RPBE run on Sb substituting for Si at the (112)[1-10] symmetric tilt grain boundary in C11b MoSi2, one solute atom per 0.82 nm² (remark: not checked against measurements; the solute relaxes over 1 Å off that site) finished: lowest segregation energy, referenced to a substitutional site in bulk MoSi2 (negative values favour segregation) = -0.94 eV